Calculated properties

tetragonal Al2Sc4N [I4/mmm, No. 139] / r2SCAN+rVV10 / energy of formation -0.8 eV/atom
Mg2InTaO6 [R3], (11-20) surface / band alignment in G0W0 (on r2SCAN's bands) (remark: from the mean of two faces 0.4 eV apart; a learned potential puts a cut that couldn't be used 0.25 J/m² lower) / ionisation energy by G0W0 8.77 eV / electron affinity by G0W0 at the most stable face 2.47 eV
Bi2Sn3Te6 [R-3m] / hybrid DFT (HSE06) / calculated least direct gap 0.57 eV / calculated band gap with spin-orbit coupling 0.00 eV
orthorhombic TiGeO4 [Cmmm, No. 65] / a search for hops corrected in HSE06 (with a learned potential, which alone relaxed some or all structures) (remark: here with no correction for the supercell's size) / migration barrier for interstitial Cu along the easiest path, by HSE06 0.201 eV
monoclinic Al2GaP3 [Cc, No. 9] / a search for surface states (r2SCAN+rVV10) (remark: may differ on a face or cut of like energy) / calculated reach of empty surface states into the gap 0.49 eV / calculated reach of filled surface states into the gap 0.00 eV / calculated part of the gap that surface states fill 0.49 eV
monoclinic VBa2O4(001) surface [P21/c, No. 14] / r2SCAN+U / adsorption energy of H on an anion 0.45 eV
LaV3O9 [C2221] / hybrid DFT (HSE06) / calculated least direct gap 4.27 eV
monoclinic Pt2Rh5 [C2/m, No. 12] / DFT (r2SCAN) / bulk modulus 280 GPa
ferroelectric SBT / hybrid DFT (HSE06) / calculated least direct gap 3.78 eV / calculated band gap with spin-orbit coupling 3.77 eV; vs observed: band gap = 3.94 eV (photoconductivity)
monoclinic Mo5Bi14O36 [C2, No. 5] / DFT (r2SCAN) / density 7.92 g/cm³ / energy above competing phases 1 meV/atom / cohesive energy 4.62 eV/atom
tetragonal InNi6Cr [P4/mmm, No. 123] / DFT (r2SCAN) / energy of formation 0.0 eV/atom
monoclinic CaMgAsO4F [C2/c, No. 15] / hybrid DFT (HSE06) / calculated least direct gap 6.32 eV
monoclinic GaCdCuS3(010) surface [Cm, No. 8] / DFT (r2SCAN) / adsorption energy of whole H2 in r2SCAN -0.07 eV
hexagonal MoN2 (molybdenum dinitride) [P-6m2, No. 187], Al_i / DFT (r2SCAN) (remark: may include the filling of a band, with the framework broken) / binding energy of one added Al atom -3.76 eV
hcp iron / DFT (r2SCAN) / energy of formation 0.2 eV/atom
monoclinic ZnAg2SiTeS3 [Cm, No. 8] / r2SCAN+rVV10 / energy of formation -0.5 eV/atom